Simulation summary

V5C2N3 in R-3m by PBE -> ΔH_f -0.8 eV/atom
Al2PBr in P-6m2 by rev-vdW-DF2 -> ΔH_f -0.3 eV/atom
ScYN2 in P4/mmm by PET-OMat-S (machine-learned potential) -> ΔH_f -1.8 eV/atom
ErPrMn4Co13 in Cm by PBE -> ΔH_f 0.0 eV/atom
Hg2SeTe in P-4m2 by PET-OMat-S (machine-learned potential) -> ΔH_f -0.2 eV/atom
OsGe in P213 by PBEsol -> ΔH_f 0.1 eV/atom
NbSiC2 in R3m by LDA (remark: doubtful: it includes the strain energy of another functional's geometry) -> ΔH_f 0.1 eV/atom
In2Ga3N5 in R3m by PET-OMat-S+D3(BJ) (machine-learned potential) -> ΔH_f -0.3 eV/atom
TiWN in Cm by AM05 -> ΔH_f -1.1 eV/atom
Ti7C2N5 in C2/m, C2/m order with 52% unlike pairs by PBE -> ΔH_f -1.6 eV/atom
CsCuO2 in Cmcm by LDA -> ΔH_f -1.3 eV/atom
Sc2In2AlN5 in R3m by PBEsol -> ΔH_f -1.0 eV/atom
Ta2O5 in Pmmn by PBE -> ΔH_f -3.0 eV/atom [experiment: Ta2O5 (phase not stated): formation enthalpy = -489 kcal/mol (298 K)]
HfTi4V2N7 in R3m by PBEsol -> ΔH_f -1.7 eV/atom
Ni3AgBi in P-6m2 by PBE -> ΔH_f 0.3 eV/atom
TaWMo2Se8 in Pmm2 by PBE+D3(BJ) -> ΔH_f -0.7 eV/atom
GaP in R-3m by RPBE -> ΔH_f -0.3 eV/atom [experiment: GaP (cubic, F-43m): formation enthalpy = -102.5 kJ/mol (298 K)]
RuCuAl2 in Cmmm by PBEsol -> ΔH_f -0.5 eV/atom
V4C2AsCl in P-6m2 by SevenNet-0 (machine-learned potential) -> ΔH_f -0.5 eV/atom
Ta2VCrNi2 in Amm2 by PBE -> ΔH_f -0.2 eV/atom
MgCdGe2O4 in R3m by PBEsol -> ΔH_f -1.3 eV/atom
HfSiC2 in Cm by PBEsol -> ΔH_f 0.0 eV/atom
MgPbO2 in P4mm by revTPSS (remark: doubtful: it includes the strain energy of another functional's geometry) -> ΔH_f -1.7 eV/atom
BaK2S2 in P-3m1 by r2SCAN+D3(BJ) -> ΔH_f -1.8 eV/atom
ZrNbAg2 in Amm2 by PBE -> ΔH_f 0.1 eV/atom
TaWSe2S2, 2D form by r2SCAN -> ΔH_f -0.9 eV/atom
SnSiC2 in P3m1, P3m1 order with 12% unlike pairs by PBE -> ΔH_f 0.4 eV/atom
4H-SnS2 by PBE (remark: doubtful: it includes the strain energy of another functional's geometry) -> ΔH_f -0.3 eV/atom [experiment: SnS2 (P-3m1): formation enthalpy = -167 kJ/mol (298 K)]
wurtzite MgSe by PBEsol -> ΔH_f -1.2 eV/atom [experiment: MgSe (NaCl type (B1), Fm-3m): formation enthalpy = -272 kJ/mol (298 K)]
Mg2ZrGeO6 in R3 by LDA -> ΔH_f -3.0 eV/atom
PtCuGe2 in Pnnm by RPBE -> ΔH_f -0.2 eV/atom
HfTiN2 in P-6m2 by vdW-DF-cx (remark: doubtful: it includes the strain energy of another functional's geometry) -> ΔH_f -2.1 eV/atom